Calculated properties

According to DFT (r2SCAN), an O atom (bonded to 2 Ga and 1 Zn; to 1 In, 2 Ga and 1 Zn without the defect; 2.62 Å from the defect) at an O vacancy (charge 0; the missing O was bonded to 2 Ga and 1 Zn; nearest metals Ga at 2.3 Å, Zn at 2.7 Å, Ga at 3.1 Å, Ga at 3.2 Å and Zn at 3.5 Å) in InGaZnO$_4$ in the amorphous phase (remark: such values missed their lab check; a learned potential made the glass; includes a lasting rearrangement of the glass) has a NQCC C_Q for ¹⁷O of 5.24 MHz and a quadrupole asymmetry parameter η of 0.23.